DFT results

formula	case	theory	remark	result
adsorbate-free Mo(110)	C atom (in C2H6N; bonded to 3 H and N; one of 2 alike) of the adsorbed product of the step Ti(NMe2)4 → Ti(NMe2)3* + NMe2*, adsorbed at an areal density of 0.89/nm²	r2SCAN ΔSCF on r2SCAN+rVV10 geometries	not checked against measurements; the product may have lower forms	ΔEB(C 1s) vs. gas-phase Ti[N(CH3)2]4 (C bonded to 3 H and N) after adding Φ of the adsorbate-free surface to the Fermi-referenced EB -0.76 eV; initial-state part of the C 1s shift (relative to C bonded to 3 H and N in gaseous Ti(NMe2)4, after adding the adsorbate-free surface's work function) 1.57 eV; final-state (screening) part of the C 1s shift (relative to C bonded to 3 H and N in gaseous Ti(NMe2)4, after adding the adsorbate-free surface's work function) -2.33 eV
Ir(111), with a quarter layer of O in fcc hollows (2×2)	C atom (in C2H5; bonded to 2 H and C, and to O of the surface) of reacted AlEt3 (split into C4H10Al (on Ir and O) and C2H5 (on O)), coverage 0.98 per nm²	PBEsol ΔSCF on r2SCAN+rVV10 geometries	not checked against measurements; other products may be lower	core-level C 1s binding-energy shift (relative to C bonded to 2 H, C and Al in gaseous AlEt3, after adding the adsorbate-free surface's work function) 2.07 eV
hydroxylated α-Al2O3(0001) (15.3 bridging OH/nm²)	C atom (in C8H10O2Ru; bonded to 2 H, C and Ru; one of 2 alike) of the adsorbed product of the step Ru(dmbd)(CO)3 → Ru(dmbd)(CO)2* + CO (dmbd = 2,3-dimethylbutadiene), adsorbed at an areal density of 0.73/nm²	HSE06 ΔSCF on r2SCAN+rVV10 geometries	not checked against measurements; the product may have lower forms	core-level C 1s binding-energy shift (relative to C bonded to 2 H, C and Ru in gaseous Ru(dmbd)(CO)3) -1.40 eV
4H-SiC	silicon self-interstitial (Si_{i}), 4H polytype, charge +2, atom: C with 5 Si at 1.86 to 2.05 Å, 1.9 Å from the defect	HSE06 ΔSCF on r2SCAN geometries	such values missed their lab check	C 1s binding energy shift with respect to the corresponding site in the pristine bulk 1.98 eV; ΔEB(C 1s) relative to the perfect-crystal C site average 1.95 eV
bare Ru(0001)	C atom (in C4H11OSi; bonded to 3 H and Si) of reacted SiMe3(OEt) (split into C4H11OSi (on Ru) and CH3 (on Ru)), coverage 0.99 per nm²	r2SCAN ΔSCF on r2SCAN+rVV10 geometries	not checked against measurements; other products may be lower	core-level C 1s binding-energy shift (relative to C bonded to 3 H and Si in gaseous SiMe3(OEt), after adding the adsorbate-free surface's work function) -1.34 eV; initial-state part of the C 1s shift (relative to C bonded to 3 H and Si in gaseous SiMe3(OEt), after adding the adsorbate-free surface's work function) 0.97 eV; final-state (screening) part of the C 1s shift (relative to C bonded to 3 H and Si in gaseous SiMe3(OEt), after adding the adsorbate-free surface's work function) -2.31 eV
Cl-covered Si(100)-p(2×1) with all dimers doubly occupied (one Cl per dimer Si)	C atom (bonded to H, C and N; one of 2 alike) of intact adsorbed 1,3-dimethylimidazol-2-ylidene, adsorbed at an areal density of 0.85/nm²	r2SCAN ΔSCF on r2SCAN+rVV10 geometries	not checked against measurements; a bond of the surface opens; less sure, as electrons probably drifted into a level that the hole pulls down	core-level C 1s binding-energy shift (relative to C bonded to H, C and N in gaseous IMe) 0.95 eV; final-state (screening) part of the C 1s shift (relative to C bonded to H, C and N in gaseous IMe) -1.56 eV
bare, unpassivated amorphous InGaZnO4	C atom (in CH3; bonded to 3 H, and to In of the surface) of reacted (3-dimethylaminopropyl)dimethylindium (split into C6H15InN (on O) and CH3 (on In)), adsorbed at an areal density of 0.86/nm²	PBEsol ΔSCF on r2SCAN+rVV10 geometries	not checked against measurements; one small patch, and a learned potential made the glass; other products may be lower	core-level C 1s binding-energy shift (relative to C bonded to 3 H and In in gaseous InMe2(dmp)) 0.70 eV
pristine (-111) facet of m-ZrO2	C atom (bonded to 3 H and Si; one of 3 alike) of intact adsorbed SiMe3Cl, adsorbed at an areal density of 0.75/nm²	HSE06 ΔSCF on r2SCAN+rVV10 geometries	not checked against measurements; at best metastable, as a reacted form is lower	C 1s photoelectron line shift in binding energy, with C coordinated to 3 H and one Si in TMCS vapor set to zero 0.04 eV
adsorbate-free Co(0001)	C atom (in C2H5S; bonded to 3 H and C) of the adsorbed product of the step EtSH → SEt* + H* (EtSH dissociates at a bond to H), adsorbed at an areal density of 1.19/nm²	PBEsol ΔSCF on r2SCAN+rVV10 geometries	not checked against measurements; the product may have lower forms; the hole is probably overscreened in this small cell	core-level C 1s binding-energy shift (relative to C bonded to 3 H and C in gaseous EtSH, after adding the adsorbate-free surface's work function) -1.05 eV
α-cristobalite SiO2(101) slab with single (Q3) silanols at a coverage of 4.9 nm⁻²	C atom (bonded to 3 C and La; one of 3 alike) of intact adsorbed La(iPrCp)3, adsorbed at an areal density of 0.61/nm²	r2SCAN ΔSCF on r2SCAN+rVV10 geometries	not checked against measurements; less sure, as electrons probably drifted into a level that the hole pulls down	core-level C 1s binding-energy shift (relative to C bonded to 3 C and La in gaseous La(iPrCp)3) -0.36 eV; final-state (screening) part of the C 1s shift (relative to C bonded to 3 C and La in gaseous La(iPrCp)3) -0.57 eV
β-Si3N4(0001) with 6.0 NH2 and 6.0 NH per nm²	C atom (in C2H11AlHfN3; bonded to 3 H and Al; C-Al 2.00 Å) of the adsorbed product of the step Hf-N-H* + AlMe3 → Hf-N-AlMe2* + CH4 (earlier: HfCl4 binds at N-H and loses Cl as HCl, then NH3 replaces the grafted group's Cl with NH2, releasing HCl (three times)), coverage 0.67 per nm²	r2SCAN ΔSCF on r2SCAN+rVV10 geometries	not checked against measurements; the product may have lower forms	C 1s core-level shift (CLS) referenced to C coordinated by 3 H and Al in the free AlMe3 molecule -2.39 eV; initial-state C 1s CLS (ref.: C bonded to 3 H and Al in gas-phase TMA, AlMe3) -1.28 eV; final-state (screening) part of the C 1s shift (relative to C bonded to 3 H and Al in gaseous AlMe3) -1.11 eV
bare C54-TiSi2(001)	C atom (bonded to 3 H and N; one of 2 alike) of intact adsorbed SiMe3(NMe2), coverage 0.64 per nm²	RPBE ΔSCF on r2SCAN+rVV10 geometries	not checked against measurements; the thin slab distorts; the surface is metastable, as it has a lower form; a bond of the surface opens	C 1s BE shift from C attached to 3 H and one N in TMSDMA vapor, after addition of the adsorbate-free substrate's work function -1.22 eV
bare, unpassivated (110) RuAl	C atom (in C4H10AlO; bonded to 3 H and C; one of 2 alike) of reacted AlMe2(OiPr) (split into C4H10AlO (on Al and Ru) and CH3 (on Ru)), adsorbed at an areal density of 1.00/nm²	r2SCAN ΔSCF on r2SCAN+rVV10 geometries	not checked against measurements; other products may be lower	core-level C 1s binding-energy shift (relative to C bonded to 3 H and C in gaseous AlMe2(OiPr), after adding the adsorbate-free surface's work function) -0.86 eV; initial-state part of the C 1s shift (relative to C bonded to 3 H and C in gaseous AlMe2(OiPr), after adding the adsorbate-free surface's work function) 1.67 eV; final-state (screening) part of the C 1s shift (relative to C bonded to 3 H and C in gaseous AlMe2(OiPr), after adding the adsorbate-free surface's work function) -2.53 eV
pristine (001) facet of m-HfO2	C atom (bonded to 3 H and C) of intact adsorbed EtSH, adsorbed at an areal density of 0.95/nm²	r2SCAN ΔSCF on r2SCAN+rVV10 geometries	not checked against measurements; the surface is metastable, as it has a lower form; at best metastable, as a reacted form is lower	Eb(C 1s) − Eb(1s of C bonded to 3 H and C in gaseous EtSH) -0.17 eV; initial-state part of the C 1s shift (relative to C bonded to 3 H and C in gaseous EtSH) 0.87 eV; final-state (screening) part of the C 1s shift (relative to C bonded to 3 H and C in gaseous EtSH) -1.04 eV
4H-SiC(11-20)/SiO2 interface structure	C atom (bonded to 4 Si at 1.83 to 1.91 Å; 1.9 Å from the defect's centre; 2.3 Å into the 4H-SiC from the interface) at a Si dangling bond (backed by three C) (charge -1; 0.6 Å into the 4H-SiC from the interface) in a stack	r2SCAN ΔSCF on HSE06 geometries	atoms' shifts narrowly missed their lab check; one small model of the interface	ΔBE(C 1s) vs. the interior average of defect-free 4H-SiC -1.19 eV
(111) face of TiN with a full O adlayer, one-third H-capped, occupying the positions of the missing next N layer	C atom (in C4HF5, which has no bond to the surface; bonded to 2 F and C; one of 2 alike) of reacted hexafluorobutadiene (split into C4HF5 (with H from the slab, with no bond to the surface) and HF (with H from the slab, with no bond to the surface)), adsorbed at an areal density of 1.08/nm²	PBEsol ΔSCF on r2SCAN+rVV10 geometries	not checked against measurements; an idealized termination; other products may be lower; a charge-transfer final state, so the main line may lie higher	C 1s CLS (reference: C bonded to 2 F and C in C4F6 gas, adsorbate-free surface WF added) -3.92 eV
adsorbate-free W(110)	C atom (in C10H10Hf; bonded to H and 2 C, and to 2 W of the surface; one of 2 alike) of reacted HfCp2Me2 (split into C10H10Hf (on W) and 2 × CH3 (on W)), adsorbed at an areal density of 0.88/nm²	r2SCAN ΔSCF on r2SCAN+rVV10 geometries	not checked against measurements; other products may be lower	core-level C 1s binding-energy shift (relative to C bonded to H, 2 C and Hf in gaseous HfCp2Me2, after adding the adsorbate-free surface's work function) -0.64 eV; initial-state part of the C 1s shift (relative to C bonded to H, 2 C and Hf in gaseous HfCp2Me2, after adding the adsorbate-free surface's work function) 2.06 eV; final-state (screening) part of the C 1s shift (relative to C bonded to H, 2 C and Hf in gaseous HfCp2Me2, after adding the adsorbate-free surface's work function) -2.70 eV
Si0.5Ge0.5(100)-(2×1), with one H on each dimer atom	C atom (in CF2; bonded to 2 F, and to Si and Ge of the surface) of reacted CF2 (inserted into a surface Ge-Si bond), coverage 0.82 per nm²	PBEsol ΔSCF on r2SCAN+rVV10 geometries	not checked against measurements; one random arrangement of the alloy; other products may be lower	ΔBE(C 1s) vs. gas-phase CF2 (reference C bonded to 2 F) -5.95 eV
c-BN	carbon-for-boron substitution neighboring a missing boron atom (C_{B}–v_{B}), charge -2, atom: C with 4 N at 1.39 to 1.57 Å, part of the defect	PBEsol ΔSCF on r2SCAN geometries	such values missed their lab check	C 1s core-level binding energy shift relative to substitutional C on the N site in charge state -1 7.05 eV